First-principles data

GeMn3Zr2 [No. 166]
functional: DFT-r2SCAN
theoretical band gap E_g: 0.0 eV

rhombohedral GaLaO3
functional: DFT-HSE06
theoretical band gap E_g: 5.5 eV
experiment: GaLaO3 (orthorhombic perovskite, Pnma): band gap 4.4 eV

CuHf3In2Pt2Sb [No. 119]
functional: DFT-HSE06
theoretical band gap E_g: 0.5 eV

half-Heusler HfPtSn
functional: DFT-HSE06
theoretical band gap E_g: 1.2 eV